- GePd2SbSr [P4/nmm, tetragonal]: DFT (r2SCAN) rigidity modulus 24.3 GPa, universal anisotropy factor AU 0.63
- Co3Mn3S8 [R-3m]: DFT (r2SCAN) rigidity modulus 32.1 GPa, universal anisotropy factor AU 1.4
- CuGaZr4 [P4/mcc, tetragonal]: DFT (r2SCAN) rigidity modulus 26.8 GPa, elastic modulus (E) 74.5 GPa, Poisson's ratio σ 0.39, bulk modulus B 110 GPa, universal anisotropy factor AU 3.4, Pugh ratio (K/G) 4.12
- Y5S4 [R-3m]: DFT (r2SCAN) rigidity modulus 35.4 GPa, elastic modulus (E) 93.0 GPa, Poisson's ratio σ 0.32, universal anisotropy factor AU 0.08
- TaV4Zr [F-43m, cubic]: DFT (r2SCAN) rigidity modulus 21.0 GPa, elastic modulus (E) 60.5 GPa, universal anisotropy factor AU 0.23
- Ag4Al8Ga [Pm, monoclinic]: DFT (r2SCAN) rigidity modulus 24.1 GPa, universal anisotropy factor AU 0.93
- Ir3RhY4 [P4/mmm, tetragonal]: DFT (r2SCAN) rigidity modulus 44.5 GPa, elastic modulus (E) 120 GPa, Poisson's ratio σ 0.35, density 10.8 g/cm3, bulk modulus B 132 GPa, universal anisotropy factor AU 0.22
- La3Ni2O6 [I4/mmm, tetragonal]: r2SCAN+U rigidity modulus 60.1 GPa, elastic modulus (E) 158 GPa, Poisson's ratio σ 0.31, density 6.76 g/cm3, bulk modulus B 138 GPa, universal anisotropy factor AU 1.5